{"formula": "(101) face of alpha-cristobalite SiO₂ carrying 4.9 hydroxyls per square nanometre as single silanols", "case": "Sb atom (in HIOSb; bonded to O and I, and to O of the surface) of the adsorbed product of the step O-SbI2* + H2O → O-SbI(OH)* + HI (earlier: SbI3 binds at O-H and loses I as HI), adsorbed at a surface density of 0.61 × 10¹⁴ per cm²", "xc": "HSE06 ΔSCF on r²SCAN+rVV10 geometries", "remark": "its lab check passed, but had no case like this; its calibration, in a metal, may not carry over; the product may have lower forms; less sure, as electrons probably drifted into a level that the hole pulls down", "core-level Sb 3d5/2 binding energy (from the vacuum level of the adsorbate-free surface, calibrated to one measured line) [eV]": 536.95}